First-principles data

According to r2SCAN+rVV10//rev-vdW-DF2, the reaction Ta((CH3)3CN)(N(CH3)2)2(NH2)* → Ta((CH3)3CN)(N(CH3)2)2(NH)* + H* on N-terminated ε-TaN(10-11) (remark: this method puts whole depositions too far uphill) has a ΔE_rxn (species adsorbed separately) of -0.64 eV.

At the r²SCAN level, W in place of Ti at the coincidence-lattice heterointerface of C54 TiSi2(001) and body-centred cubic Ta(110) (area per solute atom 1.18 nm², surface unit cell ratio 6:15, rotation angle 10.7°, Ta strain 1.6% and 0.2%, axis convention a < b < c) (remark: not checked against measurements; an idealized interface, with no sites tried inside the Ta; the conductor would break within itself first) shows an energy to move a solute from a substitutional site in bulk TiSi2 to the TiSi2 fracture surface (negative if bound) of 0.05 eV.

At the LAK on r2SCAN geometries level, a Ga atom (bonded to 4 O; to 5 O without the defect; 3.74 Å from the defect) at an O vacancy holding one H (charge +1; as H on metal; the missing O was bonded to 3 Ga; nearest metals Ga at 1.8 Å, Ga at 2.3 Å, Ga at 3.1 Å, Zn at 3.1 Å and Ga at 3.5 Å) in amorphous Ga-Zn oxide (Ga:Zn = 5:1) (remark: such values missed their lab check; a learned potential made the glass) shows a ⁷¹Ga NMR quadrupolar coupling parameter C_Q of 23.0 MHz.

At the binary-encounter-Bethe (BEB) theory on G0W0 levels//ωB97X-D3(BJ) level, gaseous Sb(SH) (name: (sulfanyl)antimony) (remark: not checked against measurements) shows a Maxwellian EII rate coefficient at kT_e = 2 eV of 8e-16 m³/s, a Maxwellian EII rate coefficient at kT_e = 3 eV of 4.8e-15 m³/s, a Maxwellian EII rate coefficient at kT_e = 5 eV of 2.4e-14 m³/s and a Maxwellian EII rate coefficient at kT_e = 10 eV of 9.4e-14 m³/s.

At the binary-encounter-Bethe (BEB) theory on G0W0 levels//ωB97X-D3(BJ) level, gaseous Re(NH2) (name: amidorhenium) (remark: not checked against measurements) shows a Maxwellian EII rate coefficient at kT_e = 2 eV of 1.4e-15 m³/s, a Maxwellian EII rate coefficient at kT_e = 3 eV of 6.7e-15 m³/s, a Maxwellian EII rate coefficient at kT_e = 5 eV of 2.8e-14 m³/s and a Maxwellian EII rate coefficient at kT_e = 10 eV of 1e-13 m³/s.

At the HSE06 level, N substituting for O near the interface of Al2O3 on Al0.25Ga0.75N(0001) (in a-Al2O3, 1.0 Å from interface 1 with the Ga face (0001) of Al0.25Ga0.75N, bonded to 2 Al and 1 Ga) (remark: one site in one model; a metastable level; includes a wider rearrangement of the stack; not converged with the cell's size; this method missed its lab check) shows a (+2/+1) charge transition level above the VBM of Al0.25Ga0.75N of 1.50 eV, a CTL (+2/+1) depth below the Al0.25Ga0.75N CBM of 2.21 eV, an E(+2/+1) − E_V, with E_V of amorphous Al2O3 of 1.81 eV and an E_CBM(a-Al2O3) − ε(+2/+1) of 3.62 eV.

According to r²SCAN, Ga transport along the coincidence interface of Cu(111) with β-Si3N4(0001) (9:1 coincidence cell, rotation angle 0°, Si3N4 strained by -0.3% and -0.3%) (remark: this method missed its lab check; an idealized interface) has a relative energy of substitutional Ga, referenced to the most stable Ga state there of 0.00 eV, an energy of the Ga–vacancy pair on the Cu lattice sites above the Ga ground-state configuration there of 0.69 eV and a ΔE_int for Ga (interstitial or interstitialcy, relative to the most stable Ga state there) of 0.63 eV.

At the RPBE//rev-vdW-DF2 level, the step CH2N(CH2)CH2* → CH2NCH2* + CH2* on the (001) surface of η2-CuAl (b < c < a) with Al/Cu termination (remark: not checked against measurements) shows a ΔE_rxn (species adsorbed separately) of -0.53 eV.

At the r²SCAN level, Ga interstitial near the amorphous HfO2/amorphous InGaZn4O7 interface (z = 0.1 Å into a-HfO2 (z = 0 at interface 2), nearest bonded atoms 5 O at q = +3 and 5 O at q = +1) (remark: one site in one model; one charge is only metastable; the same calculation in HSE06 missed its lab check) shows an E(+3/+2) − E_V, with E_V of amorphous InGaZn4O7 of 3.14 eV and an E(+3/+1) − E_V, with E_V of amorphous InGaZn4O7 of 2.22 eV.

At the HSE06 ΔSCF on r2SCAN+rVV10 geometries level, a surface Hf atom (bonded to 4 O and 2 F, and to F of the adsorbate; 1.0 Å below the adsorbate-free surface's top heavy atom) beside intact adsorbed ClF3 on fluorinated m-HfO2(001) with 7.6 bridging F/nm² (θ = 0.95 nm⁻²) (remark: its lab check passed, but had no case like this; one of several forms of this termination; the surface is metastable, as it has a lower form; its calibration, in a metal, may not carry over; at best metastable, as a reacted form is lower; less sure for a transition metal in a compound) shows a Hf 4f7/2 core ionization energy (relative to the vacuum level of the surface with no adsorbate, calibrated using one experimental peak) of 22.81 eV.

At the rev-vdW-DF2 level, CH3 adsorbed on Mo(321) precovered with 2.4 (Cp) per nm² (1.67 nm² cell) (remark: this method missed its lab check on clean surfaces; the layer has a lower arrangement that the search missed) shows an adsorbate binding energy (negative = attractive) of -2.40 eV.

According to r²SCAN, Mg- and Mo-codoped o-HfO2 (Pca2₁), Mg at 3.12% and Mo at 3.12% of the cation sublattice (fully relaxed, single Hf30MgMoO64 SQS) (remark: not checked against measurements) has a direction-averaged optical permittivity of 4.81.

At the LAK on r2SCAN geometries level, an In atom (bonded to 5 O at 2.08 to 2.20 Å) in a-In-Zn-O (cation ratio In:Zn = 2:1) (quenched, defect-free, sample ID 8) (remark: such values missed their lab check, which had only other elements; a learned potential made the glass) shows a C_Q (e²qQ/h) of ¹¹⁵In of 128 MHz.

At the PBE0-D3(BJ)//ωB97X-D3(BJ) level, the gas-phase protolysis SiCl(CH3)(OH)2 + H2O → SiCl(OH)3 + CH4 shows an enthalpy of reaction at 298 K of -96.9 kJ/mol.

According to B2GP-PLYP-D3(BJ)//ωB97X-D3(BJ), the gas-phase dissociative ionization e⁻ + SiF(NMe2) → SiF + NMe2⁺ (rearranged) + 2 e⁻ (remark: not checked against measurements) has a thermochemical threshold E_th(0 K) of 9.91 eV.

At the r2SCAN+rVV10//rev-vdW-DF2 level, BH3 adsorbed on Ir(111) precovered with 2.5 Me-amd per nm² (1.61 nm² cell, Me-amd: N,N'-dimethylacetamidinate) (remark: the same calculation in rev-vdW-DF2 missed its lab check on clean surfaces) shows an adsorbate binding energy (negative = attractive) of -2.99 eV.